Computed values

formula & symmetry & theory & remark & enthalpy of mixing ΔH_mix from the Cmmm end members Au3Cu5 and Ag3Cu5 [meV/atom] \\
\hline
AgAu2Cu5 & Cmmm & vdW-DF-cx & doubtful: it includes the strain energy of another functional's geometry & -16.33 \\